We ran harmonic transition-state theory on RPBE//rev-vdW-DF2 on the reaction Co(acac)* + H* → Co* + Hacac* on Co(0001) (Hacac: acetylacetone (enol), acac: acetylacetonate) (remark: only an estimate, as no saddle converged) and found that its log10 of the forward rate constant in s⁻¹ at 200 °C, per site at unit coverages is -1.9, its log10 of the forward rate constant in s⁻¹ at 300 °C, per site at unit coverages is 0.7, its log10 of the forward rate constant in s⁻¹ at 400 °C, per site at unit coverages is 2.5 and its log10 of the backward rate constant in site⁻¹ s⁻¹ at 300 °C and unit coverages is 8.1. We ran B2GP-PLYP-D3(BJ)//ωB97X-D3(BJ) on gaseous MoBr2(CO)2⁺ (doublet, cation of: dibromodicarbonylmolybdenum) and found that its change in electronic energy from doublet to quartet is 0.51 eV.